Calculated properties

| compound | space group | system | method | remark | (−2/0) defect level above the top of the valence band [eV] | (−2/0) defect level below the bottom of the conduction band [eV] |
|---|---|---|---|---|---|---|
| zinc metaarsenite (ZnAs2O4) | P21/c, no. 14 | interstitial O (O_{i}) | hybrid DFT (HSE06) | further charges may be stable | 3.68 | 1.16 |